DFT results

Q: What does r2SCAN+rVV10 give for Bi$_{2}$N$_{2}$Se$_{3}$ (space group P$\bar{1}$)?
A: The n(Bi 6s) per atom summed over filled states is 1.9, the Bi 6s-band center vs. VBM (occupied states) is -10.44 eV, the n(Bi 6p) per atom summed over filled states is 2.0, the Bi 6p-band center vs. VBM (occupied states) is -3.14 eV, the n(N 2p) per atom summed over filled states is 3.0 and the N 2p-band center vs. VBM (occupied states) is -6.88 eV.

Task: estimate the DFT-r2SCAN result for AuZn12Ga6 (space group R-3).
Answer: n(Au 5d) per atom summed over filled states 9.8, mean energy of the filled gold 5d states measured from the Fermi level -4.80 eV, n(Zn 3d) per atom summed over filled states 10, mean energy of the filled zinc 3d states measured from the Fermi level -7.75 eV, n(Ga 4s) per atom summed over filled states 1.5 and mean energy of the filled gallium 4s states measured from the Fermi level -6.62 eV

Task: estimate the r2SCAN+rVV10 result for H2Se (space group Pbcm).
Answer: n(H 1s) per atom summed over filled states 0.7, H 1s-band center vs. VBM (occupied states) -4.54 eV, n(Se 4p) per atom summed over filled states 4.4 and Se 4p-band center vs. VBM (occupied states) -2.36 eV

Q: What does r2SCAN+rVV10 give for TaHPo$_{2}$ (space group R3m)?
A: The n(Ta 5d) per atom summed over filled states is 4.0, the Ta 5d-band center vs. VBM (occupied states) is -2.57 eV, the n(H 1s) per atom summed over filled states is 1.1, the H 1s-band center vs. VBM (occupied states) is -5.73 eV, the n(Po 6p) per atom summed over filled states is 4.1 and the Po 6p-band center vs. VBM (occupied states) is -2.55 eV.

Task: estimate the DFT-r2SCAN result for Rb$_{2}$AcNpO$_{6}$ (space group Fm$\bar{3}$m).
Answer: n(Rb 4p) per atom summed over filled states 5.9, Rb 4p-band center vs. VBM (occupied states) -9.43 eV, n(Ac 6d) per atom summed over filled states 1.1, Ac 6d-band center vs. VBM (occupied states) -2.41 eV, n(Ac 5f) per atom summed over filled states 0.5 and Ac 5f-band center vs. VBM (occupied states) -1.89 eV

Task: estimate the DFT-r2SCAN result for ScHf2N2 (space group Immm).
Answer: n(Sc 3d) per atom summed over filled states 1.8, mean energy of the filled scandium 3d states measured from the Fermi level -2.23 eV, n(Hf 5d) per atom summed over filled states 2.6, mean energy of the filled hafnium 5d states measured from the Fermi level -3.11 eV, n(N 2p) per atom summed over filled states 4.1 and mean energy of the filled nitrogen 2p states measured from the Fermi level -5.15 eV

Task: estimate the DFT-r2SCAN result for K2Pd3S4 (space group Fddd).
Answer: n(K 3p) per atom summed over filled states 6.0, K 3p-band center vs. VBM (occupied states) -14.08 eV, n(Pd 4d) per atom summed over filled states 8.9, Pd 4d-band center vs. VBM (occupied states) -2.59 eV, n(S 3p) per atom summed over filled states 4.6 and S 3p-band center vs. VBM (occupied states) -2.98 eV

Q: What does DFT-r2SCAN give for KNaSmTaO$_{5}$ (space group P4/nmm)?
A: The n(O 2p) per atom summed over filled states is 5.0 and the O 2p-band center vs. VBM (occupied states) is -2.02 eV.

Q: What does DFT-r2SCAN give for TaNbNiP (space group P2$_{1}$/m)?
A: The n(Ta 5d) per atom summed over filled states is 4.1, the mean energy of the filled tantalum 5d states measured from the Fermi level is -2.94 eV, the n(Nb 4d) per atom summed over filled states is 4.4, the mean energy of the filled niobium 4d states measured from the Fermi level is -2.57 eV, the n(Ni 3d) per atom summed over filled states is 8.7 and the mean energy of the filled nickel 3d states measured from the Fermi level is -2.69 eV.

Task: estimate the r2SCAN+rVV10 result for C$_{5}$H$_{6}$AuCl$_{2}$N$_{11}$ (space group P$\bar{1}$).
Answer: n(Au 5d) per atom summed over filled states 9.0, Au 5d-band center vs. VBM (occupied states) -4.28 eV, n(C 2p) per atom summed over filled states 2.7, C 2p-band center vs. VBM (occupied states) -5.65 eV, n(N 2p) per atom summed over filled states 3.1 and N 2p-band center vs. VBM (occupied states) -4.84 eV

Task: estimate the DFT-r2SCAN result for YGeF$_{7}$ (space group P2$_{1}$/c).
Answer: n(Y 4d) per atom summed over filled states 0.9, Y 4d-band center vs. VBM (occupied states) -2.40 eV, n(Ge 4s) per atom summed over filled states 0.5, Ge 4s-band center vs. VBM (occupied states) -6.83 eV, n(Ge 4p) per atom summed over filled states 0.7 and Ge 4p-band center vs. VBM (occupied states) -4.10 eV

Q: What does DFT-r2SCAN give for La$_{2}$Pd$_{3}$PtAl$_{2}$ (space group P3m1)?
A: The n(La 5d) per atom summed over filled states is 2.0, the mean energy of the filled lanthanum 5d states measured from the Fermi level is -2.63 eV, the n(La 4f) per atom summed over filled states is 0.2, the mean energy of the filled lanthanum 4f states measured from the Fermi level is -2.38 eV, the n(Pd 4d) per atom summed over filled states is 9.3 and the mean energy of the filled palladium 4d states measured from the Fermi level is -3.48 eV.

Task: estimate the DFT-r2SCAN result for Tl5SbO5 (space group Cmc21).
Answer: n(Sb 5p) per atom summed over filled states 1.1, Sb 5p-band center vs. VBM (occupied states) -4.66 eV, n(O 2p) per atom summed over filled states 5.0 and O 2p-band center vs. VBM (occupied states) -2.61 eV

Q: What does DFT-r2SCAN give for MgPd$_{2}$CuH (space group P4/mmm)?
A: The n(Pd 4d) per atom summed over filled states is 9.5, the mean energy of the filled palladium 4d states measured from the Fermi level is -3.49 eV, the n(Cu 3d) per atom summed over filled states is 9.8, the mean energy of the filled copper 3d states measured from the Fermi level is -3.26 eV, the n(H 1s) per atom summed over filled states is 1.1 and the mean energy of the filled hydrogen 1s states measured from the Fermi level is -8.09 eV.

Task: estimate the DFT-r2SCAN result for CoAuTe2 (space group R-3m).
Answer: n(Co 3d) per atom summed over filled states 7.9, mean energy of the filled cobalt 3d states measured from the Fermi level -2.10 eV, n(Au 5d) per atom summed over filled states 9.7, mean energy of the filled gold 5d states measured from the Fermi level -3.89 eV, n(Te 5s) per atom summed over filled states 1.8 and mean energy of the filled tellurium 5s states measured from the Fermi level -12.19 eV

Q: What does DFT-r2SCAN give for K3GaO3 (space group C2/m)?
A: The n(K 3p) per atom summed over filled states is 6.0, the K 3p-band center vs. VBM (occupied states) is -12.46 eV, the n(Ga 4s) per atom summed over filled states is 0.6, the Ga 4s-band center vs. VBM (occupied states) is -5.41 eV, the n(Ga 4p) per atom summed over filled states is 0.8 and the Ga 4p-band center vs. VBM (occupied states) is -2.17 eV.